DFT results

tetragonal Sc2TiPt9 (P4/mmm), neutral Pt-site vacancy (V_Pt) (site 2 of 4), cell size N_atoms = 24 by r²SCAN → density of states within about 0.4 eV of the Fermi level 0.476 states/eV per atom
tetragonal BaIn4Bi2 (P42/mnm) by r²SCAN → density of states within about 0.4 eV of the Fermi level 0.445 states/eV per atom
ZrNb2Pt (Ama2) by HSE06 → density of states within about 0.4 eV of the Fermi level 0.500 states/eV per atom
monoclinic Sc2Pt2Ga3Al (Cm) by BEEF-vdW → density of states within about 0.4 eV of the Fermi level 0.406 states/eV per atom
cubic TiFe3C (Pm-3m), W dopant on a Ti site (W_Ti), 1 in every 8 substituted by HSE06 → density of states within about 0.4 eV of the Fermi level 0.257 states/eV per atom
Cu5In (P-62m) by GGA-PBEsol → density of states within about 0.4 eV of the Fermi level 0.280 states/eV per atom
monoclinic ZrNb4CrC6 (P2/m), neutral C-site vacancy (V_C) (site 1 of 4), cell size N_atoms = 24 by MVS (remark: not the ground state) → density of states within about 0.4 eV of the Fermi level 0.335 states/eV per atom, spin polarisation near the Fermi level 7.51 %
cubic Sc2IrCu (Fm-3m), W dopant on a Sc site (W_Sc), 1 in every 16 substituted by r²SCAN+SOC → density of states within about 0.4 eV of the Fermi level 0.577 states/eV per atom
tetragonal Hf4PdGa (P4/mcc) by HSE06 → density of states within about 0.4 eV of the Fermi level 0.782 states/eV per atom
Pd5CuSn2 (Pbam), neutral N interstitial, 32-atom cell by GGA-PBEsol → density of states within about 0.4 eV of the Fermi level 0.355 states/eV per atom
monoclinic Sc4BiAs2 (P21/m), neutral Bi-site vacancy (V_Bi), cell size N_atoms = 28 by r²SCAN+D3(BJ) → density of states within about 0.4 eV of the Fermi level 0.664 states/eV per atom
monoclinic TaSn2SSe5 (Cm), neutral Se-site vacancy (V_Se) (site 3 of 5), cell size N_atoms = 27 by r²SCAN+D3(BJ) → density of states within about 0.4 eV of the Fermi level 0.301 states/eV per atom
enargite-type Cu3SbS4 by vdW-DF3-opt2 → density of states within about 0.4 eV of the Fermi level 0.276 states/eV per atom
D019 WIr3 (P63/mmc), Mg substituting for Ir, 1 in 18 by r²SCAN → density of states within about 0.4 eV of the Fermi level 0.543 states/eV per atom
orthorhombic WMo11 (Immm) by r²SCAN+SOC → density of states within about 0.4 eV of the Fermi level 0.581 states/eV per atom
orthorhombic Sr2Ag5Al3 (C222) by LDA → density of states within about 0.4 eV of the Fermi level 0.361 states/eV per atom
rhombohedral Sc8P3S4O (R-3m) by LDA → density of states within about 0.4 eV of the Fermi level 0.413 states/eV per atom
trigonal Pt5Se9Te (P3m1), neutral Te interstitial (Te_i), cell size N_atoms = 45 by HSE06+D3(BJ) → density of states within about 0.4 eV of the Fermi level 0.172 states/eV per atom
orthorhombic CoNi3Al4 (Pmmm), Au dopant on a Co site (Au_Co), 1 in every 4 substituted by r²SCAN → density of states within about 0.4 eV of the Fermi level 0.405 states/eV per atom, spin polarisation near the Fermi level -12.43 %, net spin moment of the cell 3.293 μB, largest spin moment on one atom 1.082 μB
TiCu6GeSe8 (I-4m2), I substituting for Se (next to 3 Cu and 1 Ti), 1 in 16 by LDA → density of states within about 0.4 eV of the Fermi level 0.473 states/eV per atom
trigonal dizirconium carbide (Zr2C) (P-3m1) by HSE06 → density of states within about 0.4 eV of the Fermi level 0.535 states/eV per atom
trigonal Hf2VN3 (P-3m1), Ti dopant on a vanadium site (Ti_V), 1 in every 4 substituted by MS-PBEl (remark: doubtful) → density of states within about 0.4 eV of the Fermi level 0.421 states/eV per atom
GeTiTe3, neutral Ti-site vacancy (V_Ti) in a sheet, cell size N_atoms = 30 by HSE06 → density of states within about 0.4 eV of the Fermi level 0.125 states/eV per atom, spin polarisation near the Fermi level 6.38 %, net spin moment of the cell 2 μB, largest spin moment on one atom 0.931 μB
hexagonal Zr4InC2S (P-6m2) by MGGAC → density of states within about 0.4 eV of the Fermi level 0.251 states/eV per atom
monoclinic Rb2Cu2HfTe4 (C2/m) by r²SCAN → density of states within about 0.4 eV of the Fermi level 0.113 states/eV per atom
tetragonal ZrPt5As (P4/mmm), neutral Pt interstitial (Pt_i), cell size N_atoms = 28 by HSE06 → density of states within about 0.4 eV of the Fermi level 0.293 states/eV per atom
Be17Zr2 (R-3m), Y substituting for Zr, 1 in 4 by LDA → density of states within about 0.4 eV of the Fermi level 0.161 states/eV per atom
CaY2ZrP4 (P2/m), Ti substituting for Zr, 1 in 4 by HISS → density of states within about 0.4 eV of the Fermi level 0.076 states/eV per atom
orthorhombic In2AlSb3 (Cmc21), Mg dopant on an Al site (Mg_Al), 1 in every 4 substituted by r²SCAN → density of states within about 0.4 eV of the Fermi level 0.286 states/eV per atom
rhombohedral SrCo4O8 (R-3m), neutral Co interstitial (Co_i), cell size N_atoms = 26 by AM05 → density of states within about 0.4 eV of the Fermi level 0.790 states/eV per atom, spin polarisation near the Fermi level -34.54 %, net spin moment of the cell 4.744 μB, largest spin moment on one atom 2.258 μB
BaRhAl6 (P4/mmm) by LDA → density of states within about 0.4 eV of the Fermi level 0.386 states/eV per atom
tetragonal Cu3AlTe4 (I-42m), neutral Cu-site vacancy (V_Cu) (site 1 of 2), cell size N_atoms = 32 by LDA → density of states within about 0.4 eV of the Fermi level 0.604 states/eV per atom